First-principles data

Formula & System & Method & Cd–N(ring) bond length [Å] & Cd–OH bond length [Å] & Shortest Cd–O$_w$ bond distance [Å] & Maximum Cd–O distance to coordinated water [Å] \\
\hline
[Cd(CH$_2$N$_5$)(OH)(H$_2$O)$_4$] in aqueous solution & distorted octahedral, singlet, ligand bound by 1 ring N; ligand, in any protonation state: 5-aminotetrazolate & B3LYP-D4/C-PCM with no outer waters & 2.226 & 2.121 & 2.467 & 2.547 \\